Computed values

Task: estimate the DFT-r2SCAN result for Fe6CoGa [P4/mmm].
Answer: ΔE_f -0.1 eV/atom

Q: What does DFT-r2SCAN give for BaCu2SnS4 [I222]?
A: The total magnetic moment per atom is 0.0 μ_B/atom.